First-principles data

DFT (r2SCAN) run on monoclinic Mg3PdO2(BO3)2 [C2/m, #12] finished: shear modulus μ = 76.8 GPa, Young's modulus of elasticity = 197 GPa, ν = 0.28, density = 4.04 g/cc, incompressibility K = 150 GPa, universal anisotropy index (5G_V/GR + KV/KR − 6) = 0.92
r2SCAN shifted to the HSE06 gap run on MgGeIrO6 [P-31c] finished: theoretical excess of the optical onset over the energy gap = 0.08 eV, absorption threshold for vertical transitions at α = 10 μm⁻¹ = 1.82 eV, optical absorption coefficient for vertical transitions at a wavelength of 589 nm = 31 per μm, ideal PCE at 0.5 μm absorber thickness (direct transitions only) = 28.3 %
DFT (r2SCAN) run on rhombohedral yttrium palladium oxide Y3PdO6 [R-3, #148] finished: minimum palladium–oxygen bond distance d_min = 2.03 Å, minimum yttrium–oxygen bond distance d_min = 2.19 Å
DFT (r2SCAN) run on cubic francium rubidium copper fluoride Fr2RbCuF6 [Fm-3m, #225] finished: Vzz at the Fr nucleus = 0.00 ×10²¹ V/m², Vzz at the Rb nucleus = 0.008 ×10²¹ V/m², quadrupole asymmetry parameter for rubidium = 0.00, magnitude of e²qQ/h at the Rb site = 0.026 MHz, position of the highest-frequency peak in the rubidium NQR spectrum = 0.013 MHz, Vzz at the Cu nucleus = 0.00 ×10²¹ V/m²
r2SCAN+rVV10 run on monoclinic PbAtBr2 [C2/m, #12] finished: formation energy relative to the convex hull = 62 meV/atom, density = 5.86 g/cc, spin-orbit-corrected formation energy per atom = -0.655 eV/atom
DFT (r2SCAN) run on hexagonal Zr5Si3Bi [P63/mcm, #193] finished: V/N = 19.9 A^3/atom
DFT (r2SCAN) run on triclinic Ba4Sr5Ca3 intermetallic [P-1, #2] finished: total magnetic moment per atom = 0.02 μB/atom
r2SCAN+rVV10 run on rhombohedral sodium rhenium chloride Na2ReCl6 [R-3, #148] finished: valence-band separation Ev1 − Ev2 within the VBM spin channel = 0.11 eV